Computed values

C40 VSi2 (space group P6222) was studied in r²SCAN (remark: the magnetic order is undecided), where its magnetization M equals 0.06 μ_B/atom.
Within r²SCAN, tetragonal Ti₆C₂O (space group P4₂/mnm, No. 136) is found to have an atomic volume of 12.8 Å3/atom.
Within r²SCAN, cubic Cs₂KLuH₆ (space group Fm3̄m, No. 225) is found to have an atomic volume of 21.4 Å3/atom.
monoclinic Bi₇Cu₁₁Sb₅S₂₃ (space group Pm, No. 6) was studied in r²SCAN, where its elastic shear modulus equals 21 GPa and its elastic modulus equals 56 GPa.